With DFT (PBEsol), we obtain for the band of the bend of OH bonded to Hf (one mode per cell) at the reacting site before the step O-H* + SiMe2(NMe2)2 → O-SiMe2(NMe2)* + HNMe2 on hydroxylated (-111) surface of monoclinic HfO2 with 2.3 terminal OH/nm² and 2.3 bridging OH/nm² (1.3 nm² cell) (remark: such values missed their lab check in r2SCAN+rVV10) a harmonic wavenumber of 685 cm-1.

With LAK on r2SCAN geometries, we obtain for an O atom (bonded to 1 In, 1 Ga and 1 Zn; 2.94 Å from the defect) at an O vacancy (charge +2; the missing O was bonded to 2 In, 1 Ga and 1 Zn; nearest metals In at 2.3 Å, In at 2.3 Å, Zn at 2.5 Å, Ga at 2.9 Å and Ga at 3.2 Å) in amorphous InGaZnO4 (a-InGaZnO4) (remark: such values missed their lab check; a learned potential made the glass) a quadrupole coupling C_Q of ¹⁷O of 3.89 MHz.

With rev-vdW-DF2, we obtain for Mo(PF3)3* dissociation into Mo(PF3)2* and PF3* on Mo(110) (remark: this method puts whole depositions too far uphill) a reaction energy (each species adsorbed separately) of -0.95 eV.

With HSE06 ΔSCF on r2SCAN+rVV10 geometries, we obtain for a C atom (in C11H20O2; bonded to O and 2 C, and to C of the surface) of reacted 2,2,6,6-tetramethyl-3,5-heptanedione (enol) (turned into C12H23O2 (with CH3 from the slab, on Si)) on amorphous SiO2 with 4.1 Si-CH3 groups/nm² (coverage 0.34 per nm²) (remark: not checked against measurements; one small patch, and a learned potential made the glass; other products may be lower) a core-level C 1s binding-energy shift (relative to C bonded to O and 2 C in gaseous Hthd, 1.25, 1.43 and 1.53 Å from its heavy neighbours) of -0.86 eV.